Computed values

Task: estimate the transition-state theory on rev-vdW-DF2//r2SCAN+rVV10 result for the reaction HfCp(NMe2)3 → Hf(C5H5)(NMe2)2* + NMe2* (HfCp(NMe2)3 = (cyclopentadienyl)tris(dimethylamido)hafnium) at a full inhibitor layer of acetic acid (bound by AcOH → C2H3O2* + ½ H2; 7.6 per nm²) on clean ruthenium (0001) surface (at a gas pressure of 10 Pa, in a 1.57 nm² simulation cell) (remark: not checked against measurements; a structure isn't fully relaxed; a surface atom is drawn up, over an unknown barrier; from a constrained structure, not a true saddle; with estimated vibrations).
Answer: log10[k(250 °C)/s⁻¹] for the adsorbed precursor state reacting -62.3

Task: estimate the HSE06 (relaxed in HSE06) result for substitutional Cl at the O site in a-InGaZnO with In:Ga:Zn = 2:3:1 (O site, original bond lengths 1.83 Å (Ga), 2.01 Å (In), 2.33 Å (In), Fermi energy at the CBM, relative to ½Cl<sub>2</sub> and ½O<sub>2</sub>) (remark: a learned potential made the glass; not checked against measurements; one site in one model).
Answer: E^f (q = +1) 2.43 eV

Task: estimate the rev-vdW-DF2//r2SCAN+rVV10 result for the reaction SiHCl(g) + H* → SiH2Cl* (insertion in a surface bond) at a surface Ge atom next to Si on Si(001)-(2×1)-H surface (in-plane supercell area 2.36 nm²) (remark: not checked against measurements; a lower path may exist).
Answer: transition-state energy relative to the adsorbed state 0.32 eV, relative energy of the transition state (zero = separated reactants) -0.56 eV and ΔE‡_rev 1.83 eV

Task: estimate the LAK on r2SCAN+rVV10 geometries result for 2H-stacked WS<sub>2</sub> (P63/mmc) in which nitrogen substitutes for 1.56% of the sulfur atoms (impurity density 5.7×10²⁰ cm⁻³) (bulk layered structure, periodically repeated neutral impurities, r2SCAN+rVV10 lattice of the pure host, spin-orbit coupling not included) (remark: not checked against measurements).
Answer: depth of E<sub>F</sub> below the valence-band edge for rigid undoped-host bands with the same hole count 0.368 eV and D(E<sub>F</sub>) for rigid bands of the pure host at matched hole density 2.6e+21 per eV per cm³